- the gas-phase ligand exchange TaCl5 + SiH3N(CH3)2 → Ta(N(CH3)2)Cl4 + SiH3Cl: PBE0-D3(BJ)//ωB97X-D3(BJ) (remark: not checked against measurements) ΔH_rxn at 298 K -35.7 kJ/mol
- gas-phase reaction cyclo[CH(CH2CH3)CH2CH2CH2CH2CH2] → cyclo[C(CH2CH3)CH2CH2CH2CH2CH] + H2: ωB97M(2)//PBE0-D3(BJ) (remark: not checked against measurements) enthalpy of reaction at 298 K 118.1 kJ/mol
- the gas-phase reaction CH3C(O)OH + cyclo[OSiH2OSiH2] → CH3C(O)OSiH2OSiH2OH, second reactant: a molecular model of a siloxane ring of two Si; surface modeled: silica: PW6B95-D3(BJ)//ωB97X-D3(BJ) (remark: not checked against measurements) ΔH_rxn at 298 K -127.7 kJ/mol
- the gas-phase reaction CH3CH2I → C2H4 + HI: r2SCAN-D4//PBE0-D3(BJ) (remark: not checked against measurements) enthalpy of reaction at 298 K 96.8 kJ/mol
- gas-phase reaction CHICO → CHI + CO: optB88-vdW//PBE0-D3(BJ) (remark: not checked against measurements; a ground state's spin is unsure) enthalpy of reaction at 298 K 292.5 kJ/mol
- gas-phase reaction Ti(CH3CH(CH3)O)4 → Ti(CH3CH(CH2)O)(CH3CH(CH3)O)2 + CH3CH(CH3)OH: rev-vdW-DF2//PBE0-D3(BJ) (remark: not checked against measurements) enthalpy of reaction at 298 K 215.6 kJ/mol
- vapor-phase conversion of RhCl(CO)₂ and AlH(CH₃)₂ into RhH(CO)₂ and Al(CH₃)₂Cl by exchange of ligands: ωB97M-V//ωB97X-D3(BJ) (remark: not checked against measurements) ΔH_rxn at 298 K -92.0 kJ/mol, molar Gibbs energy change on reaction at 100 °C and a pressure of 1 bar -95.2 kJ/mol, molar Gibbs energy change on reaction at 200 °C and a pressure of 1 bar -96.2 kJ/mol, molar Gibbs energy change on reaction at 300 °C and a pressure of 1 bar -97.2 kJ/mol, molar Gibbs energy change on reaction at 400 °C and a pressure of 1 bar -98.3 kJ/mol
- gas-phase abstraction Ni(dmap)2 + OH → Ni(CH3N(CH3)CH2CH(CH2)O)(dmap) + H2O, dmap: 1-dimethylamino-2-propoxide: ωB97M-V//ωB97X-D3(BJ) (remark: this method missed its lab check on transition metals' reaction enthalpies) ΔH_rxn at 298 K -61.6 kJ/mol, molar Gibbs energy change on reaction at 100 °C and a pressure of 1 bar -70.5 kJ/mol, molar Gibbs energy change on reaction at 200 °C and a pressure of 1 bar -73.0 kJ/mol, molar Gibbs energy change on reaction at 300 °C and a pressure of 1 bar -75.6 kJ/mol, molar Gibbs energy change on reaction at 400 °C and a pressure of 1 bar -78.3 kJ/mol
- gas-phase reaction SeH(iBu) → SeH2 + Me2C=CH2: ωB97M(2)//PBE0-D3(BJ) (remark: not checked against measurements) enthalpy of reaction at 298 K 69.9 kJ/mol
- the gas-phase reaction La(OEt)3 + NH3 → La(NH2)(OEt)2 + EtOH: CCSD(T)//PBE0-D3(BJ) (remark: not checked against measurements) enthalpy of reaction at 298 K 86.7 kJ/mol
- gas-phase reaction Hf(CH3)2Cp2 + Si(O)(OSiH3)3 → Hf(CH2)(CH3)Cp2 + Si(OH)(OSiH3)3, second reactant: a molecular model of a non-bridging oxygen, which is an Si-O radical; surface modeled: silica: PW6B95-D3(BJ)//ωB97X-D3(BJ) (remark: not checked against measurements) ΔH_rxn at 298 K -97.9 kJ/mol
- vapor-phase conversion of RhH(CO)₄ and Al(CH₃)₃ into Rh(CH₃)(CO)₄ and AlH(CH₃)₂ by exchange of ligands: r2SCAN-D4//ωB97X-D3(BJ) (remark: not checked against measurements) ΔH_rxn at 298 K 73.7 kJ/mol
- gas-phase reaction HfCl3 → HfCl2 + Cl: r2SCAN-D4//PBE0-D3(BJ) (remark: not checked against measurements) enthalpy of reaction at 298 K 524.2 kJ/mol
- gas-phase reaction Al(CH3CH(CH2)CH3)2(Me-amd) → Al(CH3CH(CH2)CH3)(Me-amd)(CH3) + CH3CHCH2, Me-amd: N,N'-dimethylacetamidinate: RPBE//PBE0-D3(BJ) (remark: the same calculation in ωB97M-V missed its lab check) enthalpy of reaction at 298 K 29.1 kJ/mol
- gas-phase reaction AlH(CH3)Br → AlHBr + CH3: optB88-vdW//PBE0-D3(BJ) (remark: not checked against measurements) enthalpy of reaction at 298 K 322.2 kJ/mol
- the gas-phase reaction MoH2Cp2 → MoHCp2 + H: PBE0-D3(BJ) (remark: not checked against measurements) enthalpy of reaction at 298 K 269.0 kJ/mol, ΔS_reaction (T = 298 K, P = 1 bar) 125 J/(mol K)
- the gas-phase reaction GaMe2(OiPr) + HF → GaMeF(OiPr) + CH4: ωB97M(2)//PBE0-D3(BJ) enthalpy of reaction at 298 K -107.6 kJ/mol
- the gas-phase reaction IrBr3 + H2 → IrHBr2 + HBr: ωB97M(2)//PBE0-D3(BJ) (remark: not checked against measurements; a ground state's spin is unsure) enthalpy of reaction at 298 K 1.4 kJ/mol
- the gas-phase reaction AsH2(SiMe3) → AsH + SiHMe3: PBE0-D3(BJ) (remark: not checked against measurements) enthalpy of reaction at 298 K 193.5 kJ/mol, entropy of reaction, ΔS_rxn (T = 298 K, P = 1 bar) 135 J/(mol K)
- abstraction reaction TaI₅ + SiH₃ → TaI₄ + SiH₃I in the gas phase: ωB97M-V//ωB97X-D3(BJ) (remark: this method missed its lab check on transition metals' reaction enthalpies; strong spin-orbit coupling is left out) ΔH_rxn at 298 K -156.4 kJ/mol, molar Gibbs energy change on reaction at 100 °C and a pressure of 1 bar -164.5 kJ/mol, molar Gibbs energy change on reaction at 200 °C and a pressure of 1 bar -166.8 kJ/mol, molar Gibbs energy change on reaction at 300 °C and a pressure of 1 bar -169.1 kJ/mol, molar Gibbs energy change on reaction at 400 °C and a pressure of 1 bar -171.3 kJ/mol
- vapor-phase conversion of TiBr₄ and SiH₂Cl₂ into TiBr₃Cl and SiH₂BrCl by exchange of ligands: CCSD(T)//ωB97X-D3(BJ) (remark: not checked against measurements) ΔH_rxn at 298 K 8.3 kJ/mol
- the gas-phase protolysis Ir(MeCp)(cod) + HI → Ir(cod)I + MeCpH, MeCpH: 1-methylcyclopentadiene, cod: 1,5-cyclooctadiene: PW6B95-D3(BJ)//ωB97X-D3(BJ) (remark: the same calculation in ωB97M-V missed its lab check on transition metals' reaction enthalpies) ΔH_rxn at 298 K 75.6 kJ/mol
- gas-phase reaction Rh(C2H4)2Cp → Rh(C2H4)2 + Cp: rev-vdW-DF2//PBE0-D3(BJ) (remark: not checked against measurements) enthalpy of reaction at 298 K 345.5 kJ/mol
- the gas-phase reaction Al(N(CH3)2)2(Me-amd) → Al(CH3NC(CH2)NCH3)(N(CH3)2) + HN(CH3)2, Me-amd: N,N'-dimethylacetamidinate: r2SCAN-D4//PBE0-D3(BJ) (remark: not checked against measurements) enthalpy of reaction at 298 K 227.7 kJ/mol
- the gas-phase abstraction In(CH3)3 + CH3 → In(CH2)(CH3)2 + CH4: PW6B95-D3(BJ)//ωB97X-D3(BJ) ΔH_rxn at 298 K -21.5 kJ/mol
- the gas-phase reaction Al(NEtMe)3 + H2O → Al(NEtMe)2(OH) + HNEtMe: r2SCAN-D4//PBE0-D3(BJ) (remark: not checked against measurements) enthalpy of reaction at 298 K -56.4 kJ/mol
- gas-phase reaction InMe2(tBu) → InHMe2 + Me2C=CH2: ωB97M-V//PBE0-D3(BJ) (remark: not checked against measurements) enthalpy of reaction at 298 K 67.5 kJ/mol, reaction Gibbs energy, ΔrG, at T = 298 K and p = 1 bar 23 kJ/mol, reaction Gibbs energy, ΔrG, at T = 500 K and p = 1 bar -9 kJ/mol, reaction Gibbs energy, ΔrG, at T = 700 K and p = 1 bar -41 kJ/mol
- gas-phase reaction GeCl3(O2CH) → GeHCl3 + CO2: ωB97M-V//PBE0-D3(BJ) (remark: not checked against measurements) enthalpy of reaction at 298 K -0.3 kJ/mol, reaction Gibbs energy, ΔrG, at T = 298 K and p = 1 bar -42 kJ/mol, reaction Gibbs energy, ΔrG, at T = 500 K and p = 1 bar -71 kJ/mol, reaction Gibbs energy, ΔrG, at T = 700 K and p = 1 bar -101 kJ/mol
- gas-phase oxidative addition of H₂ to CoCl₂ to form CoH₂Cl₂: PW6B95-D3(BJ)//ωB97X-D3(BJ) (remark: the same calculation in ωB97M-V missed its lab check on transition metals' reaction enthalpies; a species has a lower, rearranged form; a species is a high-lying doublet, not what would really form) ΔH_rxn at 298 K 200.8 kJ/mol
- gas-phase reaction Al(CH3CH(CH3)O)(CH3)2 + cyclo[OSiH2OSiH2] → Al(OSiH2OSiH2OCH(CH3)2)(CH3)2, second reactant: a molecular model of a siloxane ring of two Si; surface modeled: silica: r2SCAN-D4//ωB97X-D3(BJ) (remark: not checked against measurements; the new group bends back onto the metal, which a surface may not allow; the bond is only partly broken in the product) ΔH_rxn at 298 K -222.5 kJ/mol
- gas-phase reaction Al(N(CH3)2)2(CH3O) → Al(N(CH3)2)(CH3N)(CH3O) + CH3: ωB97M-V//PBE0-D3(BJ) (remark: not checked against measurements) enthalpy of reaction at 298 K 362.8 kJ/mol
- the gas-phase reaction SnBr4 + NH3 → SnBr3(NH2) + HBr: r2SCAN-D4//PBE0-D3(BJ) (remark: not checked against measurements) enthalpy of reaction at 298 K 86.7 kJ/mol